Calculated properties

r²SCAN+rVV10 run on orthorhombic ScGeTe4 [Cmc21, no. 36] finished: barycentre of the filled part of the Te 5s band referenced to the Fermi energy = -10.83 eV, n(Te 5p) per atom summed over filled states = 4.2, barycentre of the filled part of the Te 5p band referenced to the Fermi energy = -2.41 eV
HSE run on monoclinic Pt3Ge2Si2 [C2/m, no. 12] finished: computed band gap E_g = 0.00 eV
r²SCAN run on tetragonal HfPd9Ag2 [P4/mmm, no. 123] finished: interband part of Im ε(ω) at a photon energy of 3 eV = 12, interband part of Im ε(ω) at a photon energy of 5 eV = 7.0
r²SCAN run on tetragonal LaAg4Zn2 [I4/mmm, no. 139] finished: ⟨V_Bader⟩(La) = 21.5 Å^3, ⟨V_Bader⟩(Ag) = 20.2 Å^3, ⟨V_Bader⟩(Zn) = 15.5 Å^3
r²SCAN+U run on orthorhombic RbLiCoO3 [Cmcm, no. 63] finished: formation energy = -1.45 eV/atom
r²SCAN run on tetragonal BaAl2Ge2 [I4/mmm, no. 139] finished: formation energy = -0.48 eV/atom
r²SCAN run on tetragonal NbNi6In [P4/mmm, no. 123] finished: interband part of Im ε(ω) at a photon energy of 3 eV = 18, interband part of Im ε(ω) at a photon energy of 5 eV = 7.5
r²SCAN run on orthorhombic Rh2SnSb [Pmc21, no. 26] finished: L* value = 77, color coordinate a* = 1, CIELAB b* (+ yellow, − blue) = 5, C* value in CIELAB color space = 5
r²SCAN run on monoclinic Cu2ZrTeSeS [C2/m, no. 12] finished: electric field gradient V_zz at Zr = -5.02 ×10²¹ V/m², quadrupole asymmetry parameter for zirconium = 0.45, absolute value of eQV_zz/h at the zirconium nucleus = 21.4 MHz, highest pure quadrupole resonance frequency of zirconium = 6.18 MHz, electric field gradient V_zz at Te = -11.8 ×10²¹ V/m², quadrupole asymmetry parameter for tellurium = 0.52
r²SCAN run on orthorhombic IrAlSi [Amm2, no. 38] finished: ⟨V_Bader⟩(Ir) = 26.0 Å^3, ⟨V_Bader⟩(Al) = 5.5 Å^3, ⟨V_Bader⟩(Si) = 11.9 Å^3
r²SCAN run on tetragonal Mn2FeNi [P4mm, no. 99] finished: shortest Fe–Ni distance = 2.46 Å, shortest Mn–Ni distance = 2.55 Å, shortest Mn–Fe distance = 2.60 Å
r²SCAN+U shifted to the HSE06 gap run on triclinic Ba2SmMoO6 [P-1, no. 2] (remark: 4f levels left out) finished: computed absorption onset energy minus bandgap = 1.82 eV, optical absorption edge at 10 μm⁻¹ (direct transitions only) = 3.12 eV, direct absorption coefficient at 589 nm = 0.48 per μm, photovoltaic efficiency limit of a 0.5 μm film from direct optical transitions = 11.6 %